{"compound": "wurtzite CdS", "space_group": "P63mc", "system": "Zr substituting for Cd, 1 in 18", "method": "SCAN+rVV10", "remark": "doubtful: the moment doesn't fit the electron count, so bands are partly filled on this k-mesh", "net spin moment of the cell [μB]": 1.749, "largest spin moment on one atom [μB]": 1.001}
{"compound": "ordered Hf0.75Zr0.25S0.75Se1.25", "space_group": "P1", "system": "Br(Se) (site 1 of 5), 1 in 10", "method": "B3LYP", "remark": "doubtful", "net spin moment of the cell [μB]": 0.499, "largest spin moment on one atom [μB]": 0.088}
{"compound": "Cu2HgBr3I", "space_group": "P1", "system": "Te(I), 1 in 5", "method": "WC", "remark": "doubtful: the moment doesn't fit the electron count, so bands are partly filled on this k-mesh", "net spin moment of the cell [μB]": 0.758, "largest spin moment on one atom [μB]": 0.241}
{"compound": "PtPdS4", "space_group": "C2/m", "system": "Cl(S) (next to 2 Pd and 1 Pt), 1 in 24", "method": "LDA", "remark": "doubtful: the moment doesn't fit the electron count, so bands are partly filled on this k-mesh", "net spin moment of the cell [μB]": 0.673, "largest spin moment on one atom [μB]": 0.095}